Computed values

Formula  Symmetry  Functional  Result
Ti7Ga2  P-3m1  DFT-r2SCAN  magnetisation 0.12 T; spin polarisation at Fermi level -14 %
Ba2V3HP6O22  P-1  r²SCAN+U  magnetisation 0.16 T